DFT results

optPBE-vdW gives substitutional In on the Sn site (In(Sn)) (next to 2 Ge and 2 Sn) in ordered Sn0.4Ge0.6 (space group C2) (1 of 12 replaced) a density of states N(E) averaged over approximately E_F ± 0.4 eV of 0.168 states/eV per atom.